First-principles data

| Crystal | System | Functional | Remark | Result |
|---|---|---|---|---|
| amorphous InGaZnO4 of low density (5.24 g/cm³) | O atom (bonded to 2 Ga and 1 Zn; 2.44 Å from the defect) at an O vacancy with one H 2.5 Å away (charge -1; as H on metal; the missing O was bonded to 2 In and 2 Zn; the metals nearest to the vacant site are In at 1.7 Å, Zn at 1.8 Å, In at 2.1 Å, Zn at 2.3 Å and Ga at 3.4 Å) | LAK on r²SCAN geometries | such values missed their lab check; a learned potential made the glass; it may ionize in a larger cell; metals trap two of the electrons, and in HSE06 such forms are almost never as stable as charge +1 | quadrupole coupling C_Q of ¹⁷O 5.73 MHz |
| Ga-Zn-O in the amorphous phase (Ga:Zn at. ratio 2:1) | O atom (bonded to 2 Ga and 1 Zn; 2.99 Å from the defect) at an O vacancy holding two H (charge 0; as two H on metals; the missing O was bonded to 3 Ga; nearest metals Ga at 1.8 Å, Ga at 2.1 Å, Ga at 2.2 Å, Zn at 3.4 Å and Ga at 3.5 Å) | DFT-r2SCAN | such values missed their lab check; a learned potential made the glass | quadrupole coupling C_Q of ¹⁷O 4.69 MHz; field-gradient asymmetry η 0.54 |
| Ga-Zn-O in the amorphous phase (Ga:Zn at. ratio 1:2) | O atom (bonded to 2 Ga and 2 Zn at 1.88 to 2.11 Å), melt-quench model no. 4, without defects | LAK on r²SCAN geometries | such values missed their lab check; a learned potential made the glass | quadrupole coupling C_Q of ¹⁷O -3.15 MHz |
| Ga-Zn-O in the amorphous phase (Ga:Zn at. ratio 5:1) | O atom (bonded to 3 Ga at 1.83 to 1.92 Å) (the highest in coupling of 3 such), melt-quench model no. 6, without defects | LAK on r²SCAN geometries | such values missed their lab check; a learned potential made the glass | quadrupole coupling C_Q of ¹⁷O 5.69 MHz |
| amorphous In-Ga oxide (In:Ga = 1:1) | O atom (bonded to 2 In and 1 Ga; 3.27 Å from the defect) at an O vacancy (charge +2; the missing O was bonded to 3 In; nearest metals In at 2.7 Å, In at 2.7 Å, Ga at 2.8 Å, In at 2.9 Å and In at 3.2 Å) | LAK on r²SCAN geometries | such values missed their lab check; a learned potential made the glass | quadrupole coupling C_Q of ¹⁷O 5.03 MHz |
| amorphous mixed oxide of indium, gallium and zinc in the atomic proportions 1:3:2 | O atom (bonded to 3 Ga; 2.17 Å from the defect) at interstitial H (charge -1; as a hydroxyl; nearest metals Zn at 2.6 Å, Zn at 2.7 Å, Ga at 2.7 Å, In at 2.8 Å and Ga at 2.9 Å) | LAK on r²SCAN geometries | such values missed their lab check; a learned potential made the glass; metals trap two of the electrons, and in HSE06 such forms are almost never as stable as charge +1 | quadrupole coupling C_Q of ¹⁷O 5.52 MHz |
| amorphous In-Zn oxide (In:Zn = 2:1) | O atom (bonded to 4 In at 2.12 to 2.21 Å), defect-free, quenched sample 3 | r²SCAN with semicore states | such values missed their lab check; a learned potential made the glass | quadrupole coupling C_Q of ¹⁷O 1.78 MHz |
| Ga2O3 in the amorphous phase | O atom (bonded to 3 Ga; 3.97 Å from the defect) (the lower in coupling of 2 such) at an O vacancy holding one H (charge -1; as H on metal; the missing O was bonded to 3 Ga; nearest metals Ga at 1.7 Å, Ga at 1.9 Å, Ga at 2.1 Å, Ga at 3.1 Å and Ga at 3.3 Å) | LAK on r²SCAN geometries | such values missed their lab check; a learned potential made the glass; metals trap two of the electrons; includes a lasting rearrangement of the glass | quadrupole coupling C_Q of ¹⁷O 5.02 MHz |
| In-Zn-O in the amorphous phase (In:Zn at. ratio 1:1) | O atom (bonded to 1 In and 3 Zn; 3.11 Å from the defect) at an O vacancy holding one H (charge +1; as H on metal; the missing O was bonded to 1 In and 3 Zn; nearest metals Zn at 2.0 Å, In at 2.2 Å, Zn at 2.3 Å, In at 3.0 Å and Zn at 3.1 Å) | DFT-r2SCAN | such values missed their lab check; a learned potential made the glass; includes a lasting rearrangement of the glass | quadrupole coupling C_Q of ¹⁷O 2.79 MHz; field-gradient asymmetry η 0.62 |
| amorphous In-Ga oxide (In:Ga = 3:1) | O atom (bonded to 3 In and 1 Ga at 1.87 to 2.46 Å), defect-free, quenched sample 7 | LAK on r²SCAN geometries | such values missed their lab check; a learned potential made the glass; the sign means little, as η is near 1 | quadrupole coupling C_Q of ¹⁷O -2.46 MHz |
| In-Zn-O in the amorphous phase (In:Zn at. ratio 1:5) | O atom (neighbours Zn at 1.94 Å (which has 4 O), Zn at 1.99 Å (4 O), In at 2.11 Å (5 O), In at 2.30 Å (5 O); 2.43 Å from the defect) at an O vacancy holding one H (charge +1; as H on metal; the missing O was bonded to 2 In and 2 Zn; nearest metals Zn at 2.0 Å, In at 2.2 Å, Zn at 2.3 Å, In at 2.4 Å and In at 2.8 Å) | LAK on r²SCAN geometries | such values missed their lab check; a learned potential made the glass | quadrupole coupling C_Q of ¹⁷O -1.43 MHz; field-gradient asymmetry η 0.54 |
| amorphous mixed oxide of indium, gallium and zinc in the atomic proportions 2:3:1 | O atom (bonded to 1 In and 2 Ga; 3.58 Å from the defect) at an O vacancy holding one H (charge -1; as H on metal; the missing O was bonded to 1 In and 2 Ga; nearest metals In at 1.8 Å, Ga at 1.8 Å, Ga at 2.4 Å, Zn at 2.8 Å and In at 2.9 Å) | HSE06 on r²SCAN geometries | such values missed their lab check; a learned potential made the glass; metals trap two of the electrons, and in HSE06 such forms are almost never as stable as charge +1 | quadrupole coupling C_Q of ¹⁷O 4.74 MHz |
| amorphous mixed oxide of indium, gallium and zinc in the atomic proportions 4:1:1 | O atom (bonded to 4 In; 2.83 Å from the defect) at an O vacancy (charge 0; the missing O was bonded to 3 In and 1 Zn; nearest metals In at 1.9 Å, In at 2.2 Å, Zn at 2.5 Å, In at 2.6 Å and Ga at 3.2 Å) | HSE06 on r²SCAN geometries | such values missed their lab check; a learned potential made the glass | quadrupole coupling C_Q of ¹⁷O 2.89 MHz |
| amorphous mixed oxide of indium, gallium and zinc in the atomic proportions 3:2:1 | O atom (bonded to 2 In and 2 Ga; 3.31 Å from the defect) at interstitial H (charge +1; as a hydroxyl; nearest metals Ga at 2.4 Å, Ga at 2.6 Å, Ga at 2.6 Å, In at 2.6 Å and In at 2.9 Å) | HSE06 on r²SCAN geometries | such values missed their lab check; a learned potential made the glass | quadrupole coupling C_Q of ¹⁷O 3.71 MHz |
| In-Ga-O in the amorphous phase (In:Ga at. ratio 2:1) | O atom (bonded to 4 In; 2.85 Å from the defect) at an O vacancy (charge 0; the missing O was bonded to 2 In and 1 Ga; nearest metals In at 1.6 Å, Ga at 1.7 Å, In at 2.6 Å, In at 3.3 Å and In at 3.6 Å) | LAK on r²SCAN geometries | such values missed their lab check; a learned potential made the glass | quadrupole coupling C_Q of ¹⁷O 2.57 MHz |
| amorphous mixed oxide of indium, gallium and zinc in the atomic proportions 1:4:1 | O atom (bonded to 3 Ga; 3.68 Å from the defect) at interstitial H (charge +1; as a hydroxyl; nearest metals Zn at 2.4 Å, Ga at 2.6 Å, In at 2.7 Å, Ga at 2.9 Å and Ga at 3.3 Å) | HSE06 on r²SCAN geometries | such values missed their lab check; a learned potential made the glass | quadrupole coupling C_Q of ¹⁷O 6.01 MHz |